When CuAu-ordered Ga2AsSb (P-4m2) (+3% biaxial strain in the (001) plane, other dimensions held) is calculated with PET-OMat-S (machine-learned potential), the lowest optical phonon at the zone centre (negative if imaginary) is 65.77 cm⁻¹.
We ran PBE+D3(BJ) on β-InSe (P63/mmc) (+0.5% biaxial strain in the (0001) plane) and found that its lowest optical phonon at the zone centre (negative if imaginary) is 17.81 cm⁻¹.
We ran MACE-MPA-0+D3(BJ) (machine-learned potential) on Al4HfTiO10 (Amm2) and found that its lowest optical phonon at the zone centre (negative if imaginary) is 125.4 cm⁻¹.
When Nb2S3Se (#156) is calculated with GFN1-xTB (tight binding) (remark: doubtful: it relaxed to a cell whose proportions differ from the given one's by over 8%), the lowest optical phonon at the zone centre (negative if imaginary) is -47.57 cm⁻¹.
We ran PET-OMat-S (machine-learned potential) on intermetallic PtCu2Al (#166) and found that its lowest optical phonon at the zone centre (negative if imaginary) is 70.83 cm⁻¹.
When PbZnSSe (P4/mmm) is calculated with PET-OMat-S (machine-learned potential), the lowest optical phonon at the zone centre (negative if imaginary) is -139.2 cm⁻¹.
We ran PET-OMAD-S (machine-learned potential) on cesium tungsten nitride (CsW2N6) (#227) and found that its lowest optical phonon at the zone centre (negative if imaginary) is -141.1 cm⁻¹.
We ran GGA-PBE on Al2AsSb (#160) and found that its lowest optical phonon at the zone centre (negative if imaginary) is 60.40 cm⁻¹.
We ran GGA-PBE on cubic double perovskite Ba2YNbO6 ((110) biaxial strain, ε = +1.5%) and found that its lowest optical phonon at the zone centre (negative if imaginary) is -88.59 cm⁻¹, its mean electronic relative permittivity is 4.798 and its long-wavelength refractive index (mean over directions) is 2.191.
When MgCuSbBr (#123) is calculated with PET-OMat-S (machine-learned potential), the lowest optical phonon at the zone centre (negative if imaginary) is -51.89 cm⁻¹.
When titanium oxide (TiO2) (#180) is calculated with rigid-ion Morse (force field), the lowest optical phonon at the zone centre (negative if imaginary) is 25.53 cm⁻¹.
When GaAlAsSb (#25) ((001) biaxial strain, ε = -3%) is calculated with SevenNet-0+D3(BJ) (machine-learned potential), the lowest optical phonon at the zone centre (negative if imaginary) is 74.45 cm⁻¹.
When BAlAsSb (#160) is calculated with DFT-LDA, the lowest optical phonon at the zone centre (negative if imaginary) is 79.05 cm⁻¹.
When tantalum silicide (TaSi) (#65) is calculated with MACE-MPA-0 (machine-learned potential), the lowest optical phonon at the zone centre (negative if imaginary) is -81.87 cm⁻¹.
When CoMnVS4 (Imma) is calculated with MACE-MPA-0 (machine-learned potential), the lowest optical phonon at the zone centre (negative if imaginary) is 45.31 cm⁻¹.
When 2H-AlP is calculated with GFN1-xTB (tight binding), the lowest optical phonon at the zone centre (negative if imaginary) is 94.18 cm⁻¹.
We ran PBE+D3(BJ) on titanium sulfide (TiS2) (#164) and found that its lowest optical phonon at the zone centre (negative if imaginary) is 165.5 cm⁻¹.
We ran GGA-PBEsol on barium calcium titanium oxide (BaCaTi2O6) (#123) and found that its lowest optical phonon at the zone centre (negative if imaginary) is -143.6 cm⁻¹.
We ran PET-OMat-S (machine-learned potential) on intermetallic MgCuBi (#129) and found that its lowest optical phonon at the zone centre (negative if imaginary) is 10.24 cm⁻¹.
We ran GGA-PBE on cadmium magnesium tungsten oxide (Cd2MgWO6) (#87) (constrained to the Sr2MgWO6 lattice) and found that its lowest optical phonon at the zone centre (negative if imaginary) is -176.5 cm⁻¹, its mean electronic relative permittivity is 6.189 and its long-wavelength refractive index (mean over directions) is 2.488.
When L10 AuAg (P4/mmm) (+3% uniaxial strain along [100]) is calculated with MACE-MPA-0 (machine-learned potential), the lowest optical phonon at the zone centre (negative if imaginary) is 89.15 cm⁻¹.
We ran SevenNet-0+D3(BJ) (machine-learned potential) on HfSn3S7Se (#156) and found that its lowest optical phonon at the zone centre (negative if imaginary) is 16.53 cm⁻¹.
When Ga4Te3S (#156) ((0001) biaxial strain, ε = -3%) is calculated with PBE+D3(BJ), the lowest optical phonon at the zone centre (negative if imaginary) is 16.70 cm⁻¹.
When Ga2S2Se (#164) (constrained to the Al2S2Se lattice) is calculated with PBE+D3(BJ), the lowest optical phonon at the zone centre (negative if imaginary) is -141.6 cm⁻¹.